Simulation summary

r²SCAN+rVV10//rev-vdW-DF2 gives fluorine loss from adsorbed CH₃F (CH₃F* → CH₃* + F*) on the Mo/Si-terminated (110) slab of tetragonal MoSi₂ (remark: the same calculation in rev-vdW-DF2 missed its lab check) an activation barrier from the adsorbed reactant of 0.93 eV and an energy of the transition state relative to the gas-phase reactant of 0.42 eV.
optB88-vdW//rev-vdW-DF2 gives the reaction Ni(PF3)* → Ni* + PF3* on Ni-terminated δ-Ni2Si(100) (axes b < a < c) precovered with 8.6 SiCl per nm² (1.05 nm² cell) (remark: the same calculation in rev-vdW-DF2 missed its lab check on clean surfaces' barriers; the layer rearranges into a higher form than its reference, and a lower one may exist; the layer has a lower arrangement that the search missed) an activation barrier from the adsorbed reactant of 0.26 eV.
r²SCAN+rVV10//rev-vdW-DF2 gives the reaction AlH3(N(CH3)3)* → AlH2(N(CH3)3)* + H* on Al-terminated θ-CuAl2(001) precovered with 1.1 iPr-amd per nm² (1.83 nm² cell, iPr-amd: N,N'-diisopropylacetamidinate) (remark: the same calculation in rev-vdW-DF2 missed its lab check on clean surfaces' barriers; the saddle is mainly another motion than the bond's breaking) an activation barrier from the adsorbed reactant of 0.65 eV and an energy of the transition state relative to the gas-phase reactant of -0.99 eV.
rev-vdW-DF2 predicts that HCOOH(ad) → COOH(ad) + H(ad) on EtCp/Rh(211) (EtCp precoverage 1.7 × 10¹⁴ cm⁻²) (1.78 nm² cell) (remark: this method missed its lab check on clean surfaces' barriers) has an activation barrier from the adsorbed reactant of 0.16 eV and a reverse activation barrier from the separately adsorbed products of 0.82 eV.